Task: estimate the DFT-PBEsol result for iron telluride (Cmcm) (on the lattice of VTe).
Answer: near-Fermi-level density of states (DOS, window half-width ≈ 0.4 eV) 1.528 states/eV per atom and largest atomic spin magnetic moment 2.457 μB
Experimentally, unstrained FeTe (P4/nmm) has an ordered moment of 2.3 μB (for Fe, approximate).

Q: What does MACE-MPA-0 (machine-learned potential) give for hexagonal tungsten carbide?
A: The formation energy per atom is -0.12 eV per atom.
Experimentally, it has a formation enthalpy of -0.21 eV/atom (α, 298.15 K).

Task: estimate the DFT-PBEsol result for Cs2Li2RhO4 (Immm).
Answer: near-Fermi-level density of states (DOS, window half-width ≈ 0.2 eV) 0.405 states/eV per atom, spin polarization around the Fermi energy -88.65 % and largest atomic spin magnetic moment 0.534 μB

Task: estimate the MS0 result for Pd2Ir3Ni2 (R3m).
Answer: near-Fermi-level density of states (DOS, window half-width ≈ 0.2 eV) 1.027 states/eV per atom

Q: What does DFT-r2SCAN give for V6RuCo (Pm-3) (+0.5% uniaxial strain along [001])?
A: The mass per unit volume is 7.474 g/cm³, the average nearest-neighbor distance is 2.394 Å, the distance from cobalt to the closest atom in its first coordination shell is 2.613 Å, the first-shell Co bond distance (max.) is 2.626 Å and the average lateral strain is -0.121 %.

Task: estimate the SevenNet-0 (machine-learned potential) result for Cd4GeSTe4 (I4mm).
Answer: formation energy per atom -0.34 eV per atom

Task: estimate the HISS result for Y4BSeS2 (P2/m).
Answer: near-Fermi-level density of states (DOS, window half-width ≈ 0.4 eV) 0.220 states/eV per atom

Q: What does DFT-PBEsol give for Ti2AlN MAX phase?
A: The near-Fermi-level density of states (DOS, window half-width ≈ 0.2 eV) is 0.456 states/eV per atom.

Q: What does HSE03 give for Au4In (Imma) (on the lattice of Pt4In)?
A: The computed band-gap energy is 0.00 eV.

Q: What does PET-OMat-S (machine-learned potential) give for IrRuZnGa (F-43m)?
A: The G_VRH is 86.57 GPa, the VRH-averaged elastic modulus E is 227.4 GPa, the elastic stiffness constant C11 is 285.3 GPa, the elastic stiffness constant C12 is 161.8 GPa, the elastic stiffness constant C44 is 108.6 GPa and the Hill-averaged Poisson ratio is 0.313.

Task: estimate the DFT-PBEsol result for silica (P2_1/c) (-1.5% biaxial strain in the (100) plane).
Answer: frequency of the lowest Γ-point optical mode (negative values denote imaginary frequencies) 17.23 cm⁻¹, mean clamped-ion dielectric constant 2.160 and n∞ (orientational average) 1.470
As measured, unstrained SiO2 (amorphous) has an electronic permittivity of 2.098 (extrapolated from visible refractive index, refractive index dispersion). As measured, unstrained SiO2 (amorphous, fused silica) has a refractive index of 1.459 (fiber).

Task: estimate the DFT-HSE06 result for SrB2O3F2 (P31m).
Answer: computed minimum direct band gap 9.045 eV, G_VRH 63.96 GPa, VRH-averaged elastic modulus E 153.7 GPa, elastic stiffness constant C11 252.3 GPa, elastic stiffness constant C12 64.42 GPa and elastic stiffness constant C13 22.47 GPa